Simulation summary

compound, space group, method, shear modulus G [GPa], Young modulus [GPa]
Li6Hf2TiN6, P-31m, r2SCAN, 128, 296